First-principles data

| compound | space group | system | method | remark | result | measured |
|---|---|---|---|---|---|---|
| ordered Sn0.25Si0.75C(11-20) | P3m1, No. 156 | 6.4 Å film | LDA | doubtful: it includes the strain energy of another functional's geometry | surface energy 2.4 J/m2 | - |
| zinc-blende SiGe | F-43m | - | HSE06@PBE | - | calculated band gap 1.1 eV | Si0.5Ge0.5 (alloy, amorphous): optical gap = 1.45 eV (film, hydrogenated a-Si,Ge:H, about 50 at.% Ge, glow discharge, Tauc plot) |
| TaSi2 (tantalum disilicide) | I4/mmm, No. 139 | (110) facet, 9.3 Å film | PBEsol | - | work function 4.2 eV | TaSi2 (P6222): work function = 4.71 eV (298 K) |
| Ti3Al3Si2C4 | P3m1, No. 156 | neutral vacant Al site (Va_Al) (site 2 of 3), 48-atom cell, from the pure elements | PET-OMAD-S (machine-learned potential) | - | defect formation energy 4.1 eV | - |
| CdCl2 | P-4m2 | - | r2SCAN+D3(BJ) | - | energy of formation -1.3 eV/atom | CdCl2 (R-3m): formation enthalpy = -391.5 kJ/mol (298 K) |
| Hf3ZrO8 | Pmm2 | neutral O vacancy (site 3 of 6), 24-atom cell, from the pure elements | PBEsol | - | defect formation energy 6.1 eV | - |
| SrCdBr4 | - | 2D sheet | LDA | - | ionization energy 7.5 eV | - |
| Janus SnSSe | P3m1 | - | HSE06@PBE | - | calculated smallest direct gap 1.986 eV | - |